First-principles data

(101) surface of α-cristobalite SiO$_{2}$ with a single-silanol density of 4.9 nm⁻², C atom (in C4H14HfN3; bonded to 3 H and N; one of 4 alike) of the adsorbed product of the step O-Hf(C5H5)(NMe2)2* + NH3 → O-Hf(NH2)(NMe2)2* + CpH (earlier: HfCp(NMe2)3 binds at O-H and loses NMe2 as HNMe2), coverage 0.61 per nm² | r²SCAN ΔSCF on r²SCAN+rVV10 geometries (remark: its lab check passed, but had no case like this; the product may have lower forms) | C 1s BE (vs. E$_{vac}$ of the adsorbate-free surface, one-point calibration to experiment) 290.85 eV